Calculated properties

crystal  symmetry  case  theory  remark  static dielectric constant  measured
Mg₅Se₂Te₃  I-4m2, #119  -  r2SCAN  -  7.2  -
NaBrF₂  P6₃/mmc, #194  -1% strain applied along the [0001] axis  PBEsol  -  6.4  -
BaHOI  P63mc  -  r2SCAN  -  7.0  -
KNa₃H₂O₂Cl₂  Pm, #6  -  r2SCAN  -  7.1  -
tetragonal YNbO4  I41/a  +2.4% biaxial strain in the (001) plane, other dimensions held  r2SCAN  -  18.1  -
Zn₃AsCl₃  Pm, #6  -  r2SCAN  -  8.5  -
Li2Ca2PAs  P-6m2  -  PBEsol  doubtful: two programs disagree under PBEsol  48.0  -
Ba₂LuAsO₆  Fm-3m, #225  -  PBEsol  -  20.5  -
K₂PCl₅  I4mm, #107  -  r2SCAN  -  9.8  -
LiBSe₂  I-42d, #122  -  r2SCAN+D3(BJ)-ATM  -  7.8  -
K₂TeBr₄I₂  I4/m, #87  -  r2SCAN  -  9.1  -
zinc selenide  -  -1.5% strain applied along the [001] axis  r2SCAN  -  9.4  unstrained ZnSe (zincblende, F-43m): static permittivity 9.2